DFT results

r2SCAN+U+rVV10 gives 2H-CuInO2 in P63/mmc an E_f of -1.41 eV per atom.
HSE06 gives the thallium magnesium osmium oxide TlMg2OsO6 in R3, rhombohedral a calculated band-gap energy of 1.94 eV.